Simulation summary

Task: estimate the HSE06 on r²SCAN geometries result for an O atom (bonded to 1 In and 2 Ga at 1.87 to 2.23 Å) in InGaZnO4 (amorphous, low density, 5.24 g/cm³) (defect-free quenched configuration #1) (remark: such values missed their lab check; a learned potential made the glass).
Answer: quadrupole coupling C_Q of ¹⁷O 5.72 MHz

Q: What does LAK on r²SCAN geometries give for an O atom (bonded to 3 In and 1 Zn; 3.50 Å from the defect) at interstitial H (charge -1; as H on metal; nearest metals In at 1.8 Å, Zn at 1.8 Å, In at 2.8 Å, Zn at 2.8 Å and Zn at 3.0 Å) in amorphous In-Ga-Zn oxide (In:Ga:Zn = 3:1:2) (remark: such values missed their lab check; a learned potential made the glass; usually not the lowest form at this charge; includes a lasting rearrangement of the glass)?
A: The quadrupole coupling C_Q of ¹⁷O is 1.32 MHz.